First-principles data

| compound | space group | case | theory | remark | energy relative to the Imm2 structure [meV/atom] |
|---|---|---|---|---|---|
| wurtzite SiGe | P63mc | - | r2SCAN+rVV10 | - | 18.55 |
| 2H-SiC | P63mc | started as wurtzite | revTPSS | doubtful: it includes the strain energy of another functional's geometry | -371.8 |
| SnGe | F-43m | - | LDA | doubtful: it includes the strain energy of another functional's geometry | -33.24 |
| BaCaZr2O6 | P4/mmm | - | PBEsol | doubtful: it includes the strain energy of another functional's geometry | 59.98 |
| SnSi2 | P6/mmm | - | PBEsol | doubtful: it includes the strain energy of another functional's geometry | 238.1 |
| ilmenite-type MgSiO3 | - | - | rigid-ion Morse (force field) | - | -107.3 |
| ilmenite-type ZnSiO3 | R-3 | - | MACE-MPA-0 (machine-learned potential) | - | -74.54 |